First-principles data

With r²SCAN, we obtain for orthorhombic La$_2$LiS$_5$Th (Cmc2$_1$) a quadrupole coupling size (Th) of 727 MHz and a highest NQR line (Th) of 197 MHz. With r²SCAN, we obtain for tetragonal Cu$_3$FeTi$_8$ (P4/mmm) a bulk modulus of 139 GPa.